Simulation summary

Zr<sub>4</sub>C<sub>3</sub>P (R-3m) by DFT-r2SCAN → formation energy from the elements -1.2 eV/atom
SnGeSiO<sub>6</sub> (P312) by r2SCAN-L (remark: doubtful: it includes the strain energy of another functional's geometry) → formation energy from the elements -2.1 eV/atom
CsMgInAs<sub>2</sub> (cesium magnesium indium arsenide) (C2/m) by DFT-r2SCAN → formation energy from the elements -0.7 eV/atom
NiS6F2 (C2/m) by r2SCAN+rVV10 (remark: not the ground state; doubtful: it includes the strain energy of another functional's geometry) → formation energy from the elements -0.6 eV/atom
RuIr intermetallic (I4<sub>1</sub>/amd) by MS-PBEl (remark: doubtful: it includes the strain energy of another functional's geometry) → formation energy from the elements 0.0 eV/atom
RaBr<sub>4</sub> (radium bromide) (P-1) by DFT-PBEsol → formation energy from the elements -1.5 eV/atom
La<sub>2</sub>Pd<sub>6</sub>B (lanthanum palladium boride) (R-3m) by DFT-r2SCAN → formation energy from the elements -0.8 eV/atom
Hf<sub>4</sub>TeSe<sub>3</sub> (C2) by DFT-PBEsol → formation energy from the elements -1.1 eV/atom
La<sub>2</sub>Ru<sub>3</sub>Ni intermetallic (R-3m) by DFT-r2SCAN → formation energy from the elements -0.2 eV/atom
Nb2Ir9Rh (P4/mmm) by DFT-PBEsol → formation energy from the elements -0.4 eV/atom
Ru2Co3Ni (P3m1) by DFT-HSE06 (remark: doubtful: it includes the strain energy of another functional's geometry) → formation energy from the elements 0.1 eV/atom
Ni5Co2Cu4 (Cm) by DFT-r2SCAN (remark: doubtful: it includes the strain energy of another functional's geometry) → formation energy from the elements 0.1 eV/atom
CsCl-type IrYb by DFT-PBEsol → formation energy from the elements -0.4 eV/atom
PdAg<sub>5</sub> intermetallic (Cmmm) by DFT-HSE06 (remark: doubtful: it includes the strain energy of another functional's geometry) → formation energy from the elements -0.1 eV/atom
LaAu2GaSi (P4/nmm) by BLYP (remark: doubtful: it includes the strain energy of another functional's geometry) → formation energy from the elements -0.5 eV/atom
PbSn<sub>3</sub>Te<sub>4</sub> (lead tin telluride) (Cmmm) by DFT-PBEsol → formation energy from the elements -0.3 eV/atom
Zr<sub>3</sub>RhNi<sub>2</sub>Ga<sub>3</sub> intermetallic (P-62m) by DFT-HSE06 (remark: doubtful: it includes the strain energy of another functional's geometry) → formation energy from the elements -0.8 eV/atom
Ni<sub>3</sub>B (trinickel boride) (Cmcm) by DFT-r2SCAN → formation energy from the elements -0.2 eV/atom; vs experiment: Ni3B (orthorhombic, Pnma): formation enthalpy = -88.9 kJ/mol (298 K)
Ni6ZnCdO14 (R3) by DFT-r2SCAN → formation energy from the elements -1.0 eV/atom
SrPbZr<sub>3</sub>O<sub>8</sub> (strontium lead zirconium oxide) (Cm) by DFT-HSE06 → formation energy from the elements -3.1 eV/atom
TiSn<sub>2</sub> intermetallic (Fddd) by DFT-r2SCAN → formation energy from the elements -0.2 eV/atom
MgTi<sub>4</sub>Rh<sub>5</sub> intermetallic (P4/mmm) by optPBE-vdW (remark: doubtful: it includes the strain energy of another functional's geometry) → formation energy from the elements -0.8 eV/atom
Y2GeCl2 (P-3m1), sheet, 1 layer by DFT (LDA) (remark: doubtful: it includes the strain energy of another functional's geometry) → formation energy from the elements -1.8 eV/atom
Pt<sub>5</sub>Ge (platinum germanide) (C2/m) by BEEF-vdW (remark: doubtful: it includes the strain energy of another functional's geometry) → formation energy from the elements -0.2 eV/atom
Sn<sub>4</sub>Zn<sub>4</sub>Ca<sub>2</sub>SrBa (C2/m) by DFT-PBEsol → formation energy from the elements -0.5 eV/atom
SnP<sub>2</sub>O<sub>6</sub>F<sub>2</sub> (P-3) by r2SCAN+D3(BJ) → formation energy from the elements -2.5 eV/atom
GeAs<sub>5</sub> (C2/m) by PBEsol+D3(BJ) (remark: doubtful: it includes the strain energy of another functional's geometry) → formation energy from the elements 0.1 eV/atom
HfZrSe2Te2 (Pm) by rVV10 → formation energy from the elements -1.0 eV/atom
In7GaSe5S3 (Pm) by HSE06+D3(BJ) (remark: doubtful: it includes the strain energy of another functional's geometry) → formation energy from the elements -0.6 eV/atom
VCo<sub>2</sub>NiSi<sub>5</sub> (vanadium cobalt nickel silicide) (P3m1) by r2SCAN+rVV10 → formation energy from the elements -0.4 eV/atom
Y<sub>3</sub>Sn<sub>3</sub>Ge (yttrium tin germanide) (Cmcm) by PET-MAD-S 1.6 (machine-learned potential) → formation energy from the elements -0.7 eV/atom
BaIr<sub>2</sub>In<sub>5</sub> intermetallic (Immm) by DFT-PBEsol → formation energy from the elements -0.3 eV/atom